DFT results

Y3Mg4Ni4 [Immm] by r²SCAN => CIELAB lightness L* 82, color coordinate a* 2, colour coordinate b* -2, C* (CIELAB color) 3
CuAcKO3 [#12] by r2SCAN shifted to the HSE06 gap => long-wavelength refractive index 2.12, electronic contribution to the dielectric constant 4.48, index of refraction at 589 nm 2.28, long-wavelength birefringence 0.666, double refraction for 589 nm light 0.983, lowest photon energy with direct absorption coefficient α_dir ≥ 1 μm⁻¹ 3.30 eV
Fe2Tl3Se4 [#12] by r2SCAN+rVV10 => Fe–Se nearest-neighbor distance 2.35 Å, Tl–Se nearest-neighbor distance 3.04 Å
HoSmBr3 [#12] by r2SCAN+rVV10 (remark: 4f levels left out) => energy above the convex hull 0.0 meV atom⁻¹, density ρ 6.16 g cm⁻³
SrZnCoF6 [P-31c] by HSE => calculated Eg 5.05 eV
Pt6Mg8Sc [#148] by r²SCAN => R at λ = 450 nm 55 %, R at λ = 550 nm 51 %, R at λ = 633 nm 55 %, R at λ = 650 nm 57 %
cubic perovskite NpBaO3 by r2SCAN+U => formation energy -3.40 eV/atom
Ca5B3O9F [#8] by r²SCAN => shear modulus of elasticity 36.6 GPa, Young's modulus E 97.3 GPa, Poisson's ratio (μ) 0.33, density ρ 2.91 g cm⁻³, bulk modulus 95.8 GPa, Ranganathan–Ostoja-Starzewski anisotropy index 0.98
PdAgZn2 [Fm-3m] by r²SCAN => shear modulus of elasticity 31.0 GPa, Young's modulus E 86.3 GPa, Poisson's ratio (μ) 0.39, density ρ 9.78 g cm⁻³, bulk modulus 135 GPa, Ranganathan–Ostoja-Starzewski anisotropy index 9.6
Cs3Pm2DySe6 [C2/m] by r2SCAN+rVV10 => splitting of the top two valence bands 0.00 eV
Sc2SmRb3Te6 [#12] by r2SCAN+rVV10 => effective mass of holes in the a direction 0.33 m0, hole effective mass along [010] 0.35 m0, mh* (⊥ ab plane) 2.9 m0
Bi2In4Ba3 [#12] by r2SCAN+rVV10 => Ba 5d partial density of states at the Fermi level per eV per Ba atom 0.16, In 5s partial density of states at the Fermi level per eV per In atom 0.031, In 5p partial density of states at the Fermi level per eV per In atom 0.20, Bi 6s partial density of states at the Fermi level per eV per Bi atom 0.028, Bi 6p partial density of states at the Fermi level per eV per Bi atom 0.12
YGe2 [#65] by r²SCAN => dip position in the reflection spectrum 400 nm, reflectivity at the bottom of the spectral dip 49 %
SnBF4 [#14] by r²SCAN => electric field gradient Vzz at Sn 39.7 ×10²¹ V/m², Sn quadrupolar asymmetry parameter ηQ 0.76, electric field gradient Vzz at B 0.32 ×10²¹ V/m², B quadrupolar asymmetry parameter ηQ 0.53, size of the B NMR quadrupolar coupling CQ 0.313 MHz, highest pure quadrupole resonance frequency of boron 0.164 MHz
Nb10Si7 [#162] by r²SCAN => per-atom electron population of the occupied Nb(4d) states 4.4, occupied Nb 4d band center relative to the Fermi level -2.73 eV, per-atom electron population of the occupied Si(3p) states 2.8, occupied Si 3p band center relative to the Fermi level -3.68 eV
Ni4TiAs2 [#136] by r²SCAN => per-atom electron population of the occupied As(4p) states 3.9, occupied As 4p band center relative to the Fermi level -5.28 eV
Pt2Rh2Mo [#12] by r²SCAN => maximum ρλ over the transport axes 9.32 ×10⁻¹⁶ Ω m²
SnRhV6 [#200] by r²SCAN => interband contribution to ε2 at 0.5 eV 118, interband contribution to ε2 at 0.75 eV 57, interband contribution to ε2 at 1 eV 57, interband contribution to ε2 at 1.25 eV 56, interband contribution to ε2 at 1.5 eV 48, interband contribution to ε2 at 2 eV 33
TaSe4At [#2] by r2SCAN+rVV10 => unscreened plasma frequency 1.20 eV, r.m.s. Fermi speed 2.51 ×10⁵ m/s, resistivity–mean free path product (ρλ) 101 ×10⁻¹⁶ Ω m², lowest Drude plasma frequency 0.54 eV, largest intraband plasma frequency 1.81 eV, ρλ product along the best axis 53.7 ×10⁻¹⁶ Ω m²
C12H4B2Br2Cl4 [C2/c] by r2SCAN+rVV10 => per-atom electron population of the occupied C(2p) states 3.0, per-atom electron population of the occupied H(1s) states 0.7, occupied H 1s band centre relative to the VBM -5.59 eV, per-atom electron population of the occupied B(2p) states 2.0, per-atom electron population of the occupied Br(4p) states 5.2, occupied Br 4p band centre relative to the VBM -2.00 eV
C12H8N2NaO8P [P-1] by r2SCAN+rVV10 => hole density-of-states effective mass 19 m0, hole effective density of states (Nv) at 300 K 2e+21 cm⁻³, splitting of the top two valence bands 0.00 eV
VTiO4 [#14] by r2SCAN+U => μ_0M_s 0.18 T
gamma-NH4Br [#129] by r2SCAN+rVV10 => energy above the convex hull 0.0 meV atom⁻¹, crystal binding energy relative to isolated atoms 3.20 eV/atom, density ρ 2.52 g cm⁻³ [experiment: NH4Br (solid, Pm-3m): density 2.4256 g/cm³ (single crystal, 320 K)]
Bi5Zn2Sr5 [#12] by r2SCAN+rVV10 => D(EF) 0.28 per eV per atom
Ga2In [#139] by r²SCAN (remark: elastically unstable) => C11 60.3 GPa, C12 53.5 GPa, C13 42.4 GPa, C33 63.3 GPa, C44 3.8 GPa, C66 -2.8 GPa
NpNiCeO6 [#163] by r2SCAN+U => magnitude of ms(Ni) with SOC 1.67 Bohr magnetons, magnitude of ms(Np) with SOC 0.95 Bohr magnetons, total spin magnetic moment with spin-orbit coupling 1.05 μB per formula unit
Pt3Pd6Fe [#11] by r²SCAN => local magnetic moment on Fe 3.54 Bohr magnetons
SnInLa4N [#63], Sn-119 Mossbauer data by r²SCAN => Sn Mössbauer shift δ (w.r.t. CaSnO3 or SnO2) 1.84 mm/s, tin quadrupole splitting Δ 0.59 mm/s, electric field gradient Vzz at Sn -6.98 ×10²¹ V/m², Sn quadrupolar asymmetry parameter ηQ 0.32
Ru3Tb2Si5 [#72], Ru-99 Mossbauer data by r²SCAN => site-averaged isomer shift δIS (rel. to Ru metal) -0.27 mm/s
Zn2Pt3Hf2 [#12] by r²SCAN => avg. Bader vol. (Hf) 12.9 Å^3, avg. Bader vol. (Pt) 21.9 Å^3, avg. Bader vol. (Zn) 14.0 Å^3
La3Ir2Zn9 [Immm] by r²SCAN => D(EF) with spin-orbit interaction 0.56 per eV per atom, cohesive energy including spin-orbit coupling 3.10 eV/atom
C3H6Br2Cu2N6 [#11] by r2SCAN+rVV10 => hole density-of-states effective mass 7.7 m0, hole effective density of states (Nv) at 300 K 5.4e+20 cm⁻³, splitting of the top two valence bands 0.00 eV